First-principles data

Within PBE, SnSiGe2O8 in P2/m (+2.25% shear strain between [001] and [010]) is found to have a hole mass (harmonic mean over directions) of 1.483 m_e, an energy relative to the unstrained cell of 1.981 meV/atom and a shear stress of 2.827 GPa.
Within PBEsol, Föppl-structure LiO (remark: doubtful) is found to have a hole mass (harmonic mean over directions) of 2.722 m_e.
Within vdW-DF-cx, ferroelectric LiTaO3 in R3c, rhombohedral ((11-20) in-plane biaxial strain of -2.4%) (remark: doubtful) is found to have a hole mass (harmonic mean over directions) of 2.086 m_e.
2H-CuInO2 (+3% strain applied along the [0001] axis) was studied in mBJ (remark: doubtful), where its hole mass (harmonic mean over directions) equals 3.823 m_e.
Within r2SCAN+rVV10, orthorhombic Al3B5N8 in Amm2, orthorhombic (remark: doubtful) is found to have a hole mass (harmonic mean over directions) of 1.097 m_e.
Ga2AlP2Sb in I-4m2 was studied in PBE, where its hole mass (harmonic mean over directions) equals 0.147 m_e.
Within PBEsol, orthorhombic Zr3Ge3N8 in Imm2, orthorhombic (+1% strain applied along the [001] axis) (remark: doubtful) is found to have a hole mass (harmonic mean over directions) of 2.470 m_e.
Within r2SCAN+D3(BJ), rhombohedral Mg6SSe5 in R3, rhombohedral is found to have a hole mass (harmonic mean over directions) of 0.682 m_e.